Mg₂Pt₂Si₃ [No. 12]
functional: PET-OMat-S (machine-learned potential)
lowest optical phonon at the zone centre (negative if imaginary): 73.77 cm⁻¹

NaRhS₂ [No. 160]
functional: DFT-PBEsol
lowest optical phonon at the zone centre (negative if imaginary): 115.2 cm⁻¹

Fr₃HCl₂ [No. 164]
functional: PET-MAD-S 1.6+D3(BJ) (machine-learned potential)
lowest optical phonon at the zone centre (negative if imaginary): 24.11 cm⁻¹

BaPtZn₃ [No. 221]
functional: MACE-MPA-0 (machine-learned potential)
lowest optical phonon at the zone centre (negative if imaginary): 36.21 cm⁻¹

Y₃Fe₃Sn [No. 63]
functional: MACE-MPA-0 (machine-learned potential)
lowest optical phonon at the zone centre (negative if imaginary): 57.19 cm⁻¹

Rb2Cu2STe [Amm2]
functional: PET-MAD-S 1.6 (machine-learned potential)
lowest optical phonon at the zone centre (negative if imaginary): 20.90 cm⁻¹

In2Ga2PSb3 [P-4m2]
functional: PET-OMat-S (machine-learned potential)
lowest optical phonon at the zone centre (negative if imaginary): 41.35 cm⁻¹

CSe2 [P42/mnm], at 2 GPa
functional: r2SCAN+rVV10
lowest optical phonon at the zone centre (negative if imaginary): 51.19 cm⁻¹

Ga2AlPAs2 [Imm2], -3% biaxial strain in the (010) plane, other dimensions held
functional: DFT-PBEsol
lowest optical phonon at the zone centre (negative if imaginary): 66.22 cm⁻¹

PbZnTe₂ [No. 122]
functional: PET-OMAD-S (machine-learned potential)
lowest optical phonon at the zone centre (negative if imaginary): 30.22 cm⁻¹

C₂₉H₂₃OP [No. 9], at 0.5 gigapascals
functional: HSE06+D3(BJ)
remark: doubtful: the cell isn't fully relaxed
lowest optical phonon at the zone centre (negative if imaginary): 34.14 cm⁻¹

Ti5Pt4Au [P4/mmm]
functional: PET-OMat-S (machine-learned potential)
lowest optical phonon at the zone centre (negative if imaginary): 42.22 cm⁻¹

Hg₂Zn₂SeTe₃ [No. 156]
functional: SevenNet-0+D3(BJ) (machine-learned potential)
lowest optical phonon at the zone centre (negative if imaginary): 17.66 cm⁻¹

Hf₃TaNi₄ [No. 123]
functional: MACE-MPA-0 (machine-learned potential)
lowest optical phonon at the zone centre (negative if imaginary): 39.99 cm⁻¹

CoPtNiSi₆ [No. 156]
functional: MACE-MPA-0 (machine-learned potential)
lowest optical phonon at the zone centre (negative if imaginary): 43.79 cm⁻¹

Mg₂NbN₃ [No. 64]
functional: PET-OMat-S (machine-learned potential)
lowest optical phonon at the zone centre (negative if imaginary): -158.2 cm⁻¹

CoGa₂Al₆ [No. 189]
functional: hybrid DFT (HSE06)
lowest optical phonon at the zone centre (negative if imaginary): 93.58 cm⁻¹

YCrPd6 [P4/mmm]
functional: PET-OMat-S (machine-learned potential)
remark: not the ground state
lowest optical phonon at the zone centre (negative if imaginary): 93.67 cm⁻¹

Hf₃Rh [No. 223]
functional: DFT-PBEsol
lowest optical phonon at the zone centre (negative if imaginary): 48.53 cm⁻¹

InGa₅P₂Bi₄ [No. 156]
functional: MACE-MPA-0 (machine-learned potential)
lowest optical phonon at the zone centre (negative if imaginary): 16.71 cm⁻¹

AgCu₅ [No. 164]
functional: EAM (force field)
lowest optical phonon at the zone centre (negative if imaginary): 37.83 cm⁻¹

Mg₂PdH₄ [No. 139]
functional: PET-MAD-S 1.6 (machine-learned potential)
lowest optical phonon at the zone centre (negative if imaginary): 134.2 cm⁻¹

TaV₂Cr₄Mo [No. 47]
functional: DFT-PBEsol
lowest optical phonon at the zone centre (negative if imaginary): 131.8 cm⁻¹

Pb₂SnSiP₄ [No. 82]
functional: PET-OMat-S (machine-learned potential)
lowest optical phonon at the zone centre (negative if imaginary): 44.25 cm⁻¹

Au4In3Sb [Cmmm]
functional: PET-OMat-S (machine-learned potential)
lowest optical phonon at the zone centre (negative if imaginary): 27.82 cm⁻¹

MgHgS2 [Pmc21]
functional: SevenNet-l3i5 (machine-learned potential)
lowest optical phonon at the zone centre (negative if imaginary): 26.30 cm⁻¹

Mg₃Hg₅S₈ [No. 160]
functional: MACE-MPA-0 (machine-learned potential)
lowest optical phonon at the zone centre (negative if imaginary): 16.09 cm⁻¹

Sc3CoAl3Ge2 [P-62m]
functional: PET-OMat-S (machine-learned potential)
lowest optical phonon at the zone centre (negative if imaginary): 160.5 cm⁻¹

Ta₄MoSi₃ [No. 140]
functional: SevenNet-l3i5 (machine-learned potential)
lowest optical phonon at the zone centre (negative if imaginary): 71.68 cm⁻¹

CO₂ [No. 60], at 1.5 gigapascals
functional: CHGNet 0.3.0+D3(BJ) (machine-learned potential)
lowest optical phonon at the zone centre (negative if imaginary): 42.64 cm⁻¹

TaPd₂Au [No. 166]
functional: DFT-PBEsol
lowest optical phonon at the zone centre (negative if imaginary): 52.81 cm⁻¹

NbTi₂Si₃C₆ [No. 156]
functional: PET-OMat-S (machine-learned potential)
lowest optical phonon at the zone centre (negative if imaginary): 61.07 cm⁻¹